Computed values

ZrPdSi [F-43m, No. 216]; LDA; formation enthalpy: -0.84 eV/atom
AgHg2GaSe2S2 [Cm, No. 8]; MS0; formation enthalpy: -0.28 eV/atom
Sc2WN4 [Fddd, No. 70]; HSE06; unit cell dimension a: 6.258 Å; unit-cell edge length b: 9.987 Å; length of lattice vector c: 11.53 Å; mass density: 6.077 g/cm3; nearest-neighbor distance averaged over all atoms: 1.929 Å; average distance d_avg from W to the 4 nearest atoms: 1.848 Å
rock-salt VC [Fm-3m, No. 225], strained +1.12% in shear between [110] and [001]; PET-OMat-S (machine-learned potential); E_strained − E_unstrained: 0.673 meV/atom; shearing stress (τ): 2.182 GPa